Simulation summary

* RbCsPb$_2$As$_2$ (No. 12): DFT-r2SCAN lowest zone-centre optic mode frequency (negative when imaginary) 31.75 cm⁻¹
* RuPd$_5$ (No. 189): rSCAN density of electronic states g(E) within roughly 0.2 eV on either side of the Fermi level 1.864 states/eV per atom
* WS$_2$ (No. 186), cell parameters taken from SnS$_2$: r²SCAN+rVV10 density of electronic states g(E) within roughly 0.2 eV on either side of the Fermi level 0.695 states/eV per atom
* AgNiP (No. 139): DFT-r2SCAN (ρλ)_c 38.20 10⁻¹⁶ Ω m²